First-principles data

We ran RPBE//r²SCAN+rVV10 on the ligand transfer F* + BF2Cl → Cl* + BF3, which hands Cl to a top Si atom (originally bonded to 3 O and 1 F) on α-cristobalite SiO2(101) with 4.9 F per nm² (1.63 nm² cell) (remark: r2SCAN+rVV10 missed its lab check on barriers) and found that its energy barrier from the adsorbed state is 1.41 eV, its saddle-point energy relative to the separated reactants is 1.57 eV, its barrier for the reverse step, starting from the adsorbed products is 1.46 eV and its largest cumulative energy rise from any state to a later one on the reaction and desorption pathway is 1.57 eV.